First-principles data

When BaNiBr6 (space group R-3m) is calculated with HSE06, the stiffness matrix element C44 is 8.94 GPa, the Poisson's ratio (Hill) is 0.276, the aggregate compressional wave velocity V_P is 1.966 km/s, the transverse wave speed c_T in a polycrystalline solid is 1.094 km/s and the Θ_D (elastic) is 115.0 K.

We ran HSE06 on Au2PdIn (space group I-4m2) (remark: doubtful: it includes the strain energy of another functional's geometry) and found that its E_f is -0.37 eV/atom.

When ScPt (space group Cmcm) is calculated with PBEsol, the lowest optical-branch frequency at the BZ center (negative for an imaginary mode) is 79.60 cm-1.

When gallium(III) fluoride (GaF3) (space group R-3c) is calculated with PET-OMAD-S (machine-learned potential), the polycrystalline shear modulus in the Voigt-Reuss-Hill approximation is 44.09 GPa, the Hill-averaged Young's modulus is 93.77 GPa, the stiffness matrix element C11 is 81.90 GPa, the stiffness matrix element C12 is -20.97 GPa, the stiffness matrix element C13 is 30.97 GPa and the stiffness matrix element C33 is 124.5 GPa.